Calculated properties

[r2SCAN+rVV10] YbCs2Cl4 [I4/mmm, No. 139]: elongation of the Wulff shape = 1
[r²SCAN] Fe12Tc [R-3, No. 148], (21-31) facet: surface energy γ = 2.68 J m⁻²
[r²SCAN] IrNi4Zr [F-43m, No. 216]: mass density = 11.41 g/cm^3, energy above the convex hull of competing phases = -9 meV atom⁻¹, E_coh = 5.63 eV atom⁻¹, total density of states (TDOS) at EF = 0.69 per eV per atom
[r²SCAN] NbGa3Sr3Si2O14 [P321, No. 150]: shear modulus μ = 50 GPa, modulus of elasticity in tension = 129 GPa
[r²SCAN] θ-Ni2Si [P63/mmc, No. 194]: mass density = 7.56 g/cm^3, energy above the convex hull of competing phases = 50 meV atom⁻¹, E_coh = 5.14 eV atom⁻¹, total density of states (TDOS) at EF = 0.56 per eV per atom [experiment: density 7.88 g/cm³ (θ, hexagonal, X-ray)]
[r²SCAN] SmPt4Al6 [P-6m2], interstitial Mg (remark: with one Al atom pushed out of its site): insertion voltage for a single Mg atom = -1.37 V, effective volume of one added magnesium atom = 26.5 Å3
[r²SCAN] GaFe3Si2 [P6/mmm, No. 191], face: (0 0 1): surface energy γ of the (001) face with its energetically favored termination = 1.14 J m⁻², Φ_(001) (most stable termination) = 4.93 eV
[r2SCAN+rVV10] TiZrS6 [Pm, No. 6], (102) facet: surface energy γ = 0.34 J m⁻²
[r2SCAN+rVV10] VSn3Ag8Te4S8 [Fmm2, No. 42], (111) facet (remark: perhaps lowered by a distortion): surface energy γ = 0.47 J m⁻²
[r2SCAN, from the Fermi surface] Al8Mn4Th [I4/mmm, No. 139]: mean intraband plasma frequency = 2.40 eV
[r2SCAN+rVV10] Zr3Ti2Ga3 [P63/mcm], (0001) surface: surface energy γ = 2.04 J m⁻²
[r²SCAN] HfZr4N5 [I4/m], interstitial Zn (remark: with one N atom pushed out of its site, with the framework broken): binding energy of a single interstitial Zn atom = -7.52 eV